* intermediate in the gas-phase ligand-exchange reaction Ti(CH3)3Br + Al(CH3)3 → Ti(CH3)4 + Al(CH3)2Br, singlet, with both the old and the new bonds, off the path: ωB97X-D3(BJ) Al-Br distance (bond that the reaction forms) 2.44 Å, Al-Br Mayer bond order (bond that the reaction forms) 0.58